Calculated properties

| Formula | Symmetry | Case | Method | Remark | Result |
|---|---|---|---|---|---|
| Cu | Fm-3m, #225 | C_i–Cl_Cu defect pair, pair at 3.38 Å in a cell of 108 lattice sites, no bridging host atoms, 6 Cu in the first shell of C | RPBE on rescaled r2SCAN geometries | not checked against measurements | pair binding energy (positive when binding is favorable) 0.183 eV |
| Al | Fm-3m, #225 | Mn_Al-H_i pair, 108-atom host supercell | r²SCAN | not checked against measurements; the functionals find different magnetic states | binding energy (most stable structure identified, positive for attraction and negative for repulsion) 0.100 eV |
| Ir | Fm-3m, #225 | Ti_Ir-C_i pair, 108-atom host supercell | RPBE on rescaled r2SCAN geometries | not checked against measurements; the interaction reaches far, so further shells and periodic images may matter | binding energy (most stable structure identified, positive for attraction and negative for repulsion) 0.275 eV |
| Rh adatom on free-standing single-layer 1H-MoS2 under 6% biaxial tensile strain, with one S vacancy in the top face and one in the bottom face as close as possible | - | - | r2SCAN+rVV10 | this method missed its lab check | binding strength at the deepest site, measured from the isolated atom (positive if bound) 6.48 eV; energy at the top of the pass-through barrier, relative to the atom far from the sheet -6.09 eV; most favorable site energy measured from bulk rhodium -0.69 eV; energy of the penetration transition state referenced to bulk Rh -0.30 eV; energy at the most stable site relative to an adatom on the pristine sheet -3.09 eV; transition-state energy of through-layer migration, adatom on the pristine layer as reference -2.70 eV |